DFT results

1. the aqueous cleavage of the Si-Si bond of SiH2-SiH2 in the ring SiH2(SiH2)5 (a cluster model of amorphous silicon) by HF2⁻, 3 further explicit waters, etchant at 1 mol/L, associative path: ωB97M-V/C-PCM//B3LYP-D4 (remark: this method missed its lab check; no saddle was found, so a constrained structure stands in for it) Gibbs energy of the second transition state relative to the separated reactants (Si-Si breaks, 25 °C) 89.8 kJ/mol
2. monoclinic ZrO2, complex formed by a carbon substitutional on oxygen and a strontium substitutional on zirconium, charge +2, at a 3-fold site of O, C1 symmetry, atom: the defect's C, with 2 O and 2 Zr as neighbours: DFT-r2SCAN (remark: the structure may be metastable in r2SCAN) on-site force constant (stiffest axis, with all other atoms held) 53.0 eV/Å², on-site force constant (middle axis, with all other atoms held) 44.2 eV/Å², on-site force constant (softest axis, with all other atoms held) 12.9 eV/Å²
3. ordered In0.125Al0.875N (Cm), iridium substitutional on indium, atomically ordered alloy: r²SCAN with HSE06 band edges (remark: such peaks were too low in GaN) emission peak if radiative (hole capture at charge 0) 1.81 eV
4. clean (0001) surface of β-Si3N4, N atom (in C8H21N2Si; bonded to 2 C and Si, and to Si of the surface) of reacted SiH2(NEt2)2 (split into C8H21N2Si (on N and Si) and H (on Si)), 0.67 nm⁻² coverage: r²SCAN ΔSCF on r²SCAN+rVV10 geometries (remark: not checked against measurements; the surface is metastable, as it has a lower form; other products may be lower) core-level N 1s binding-energy shift (relative to N bonded to 2 C and Si in gaseous SiH2(NEt2)2) 2.37 eV, initial-state part of the N 1s shift (relative to N bonded to 2 C and Si in gaseous SiH2(NEt2)2) 3.82 eV, final-state (screening) part of the N 1s shift (relative to N bonded to 2 C and Si in gaseous SiH2(NEt2)2) -1.45 eV
5. clean (101) facet of anatase-phase TiO2, ordered monolayer of the thiol C12H10S (R-SH → RS* + H*, R = biphenyl-4-yl, H* on a surface anion), areal density 5.17 nm⁻², 2-molecule supercell: BEEF-vdW on rev-vdW-DF2 geometries (remark: not checked against measurements; protons moved, so the layer isn't quite the equation's product) reaction energy per molecule (from the uncoated surface and the gas, negative if favourable) -0.09 eV
6. gaseous Cu4(C6H14PSe2)4 (C6H14PSe2 has SMILES CC(C)P(=[Se])([Se-])C(C)C), from the crystal with space group P21/c, 4 formula units per primitive cell: rev-vdW-DF2 dipole moment 0.06 D, mean Cu-Se bond length 2.414 Å, mean bridged Cu-Cu distance 2.672 Å
7. CrO2Cl2 + SiH2Cl2 → CrO(SiH2ClO)Cl3 (addition, gas phase): ωB97X-D3(BJ) reaction entropy at 298 K and 1 bar -162.9 J/(mol K), zero-point contribution to the reaction enthalpy 3.0 kJ/mol
8. NbP (I41md), free-standing (100) slab, 0.67 nm thick,, slab of 4 atomic layers, ordered Cl adlayer (2.6 atoms/nm²) on the top surface, 300 K, transport along [010]: RPBE on rescaled r²SCAN geometries (remark: not checked against measurements) ballistic conductance per width (Fermi level shifted by -0.2 eV) 3.46 G₀/nm, ballistic conductance per width (Fermi level shifted by -0.1 eV) 3.38 G₀/nm, ballistic conductance per width (Fermi level shifted by +0.1 eV) 3.61 G₀/nm, ballistic conductance per width (Fermi level shifted by +0.2 eV) 2.92 G₀/nm